Compound; Symmetry; Case; Theory; Remark; Result
AlGa₂BSb₄; No. 156; -; DFT-r2SCAN; -; theoretical band gap 0.00 eV
trititanium tetranitride (Ti₃N₄); No. 166; with the lattice vectors of Hf₃N₄; DFT-PBEsol; -; min. optical phonon freq. at Γ (imag. as negative) -318.0 cm^-1
AuCo₃Ca₂; No. 166; under biaxial strain of +2% in the (101̄0) plane, other dimensions fixed; DFT-HSE06; -; theoretical band gap 0.00 eV
RhNiCu; P3m1; -; optB88-vdW; -; "density of states N(E) averaged over approximately EF ± 0.2 eV 1.190 states/eV per atom; ⟨vF⟩ 2.957 10⁵ m/s; spin polarization P close to the Fermi level -31.95 %; largest on-site spin moment 0.649 μB"
CuPt-type AlInP₂; -; -2% equibiaxial strain in (0001); DFT-PBEsol; without LO-TO splitting; highest-frequency Γ mode without LO–TO splitting 424 cm^-1
laitakarite (Bi₄Se₃); No. 166; -4.5% [11̄00] uniaxial strain; vdW-DF-cx; without LO-TO splitting; highest-frequency Γ mode without LO–TO splitting 167 cm^-1
Ga₃ZnBa; No. 107; -; r2SCAN+SOC; -; V/N 22.1 Å³/atom
Ag2AlBTe2Se2; C2; -; DFT (LDA); -; average electron effective mass 0.13 m0
Rh₂TaZr; No. 123; -; DFT-r2SCAN; -; "crystal density 11.78 g/cm^3; mean distance to the closest neighbouring atom 2.750 angstrom; cell parameter a 3.042 angstrom; unit-cell parameter c 7.284 angstrom; mean Rh-site bond distance (CN = 14) 3.003 angstrom"
Cr₂NbC₂; No. 166; -0.75% [11̄00] uniaxial strain; SevenNet-l3i5 (machine-learned potential); -; min. optical phonon freq. at Γ (imag. as negative) 143.5 cm^-1
BaCaF2; R-3m; +1.6% uniaxial strain along [11-20]; SevenNet-l3i5+D3(BJ) (machine-learned potential); without LO-TO splitting; highest-frequency Γ mode without LO–TO splitting 322 cm^-1
Sn₂Mg₂Sr; No. 139; -; PET-OMAD-S (machine-learned potential); -; V/N 27.3 Å³/atom
Pd₂Ta; No. 71; -; DFT-r2SCAN; -; bulk resistivity at room temperature 16.1 uOhm cm
SnZn₂SiO₆; No. 146; -; DFT-HSE06; -; theoretical minimum direct band gap 4.051 eV
Al₃GaIn₂P₆; No. 156; -; SOGGA; -; theoretical band gap 1.14 eV
AuSbO₄; No. 82; -; DFT-PBEsol; -; stiffness matrix element C44 16.11 GPa